{"formula": "RbK4F5", "case": "(110)-oriented film, film thickness ~11 Å, {321}-oriented with respect to the parent cubic axes, Cs in place of the outermost K", "xc": "SOGGA", "ionization energy [eV]": 5.07}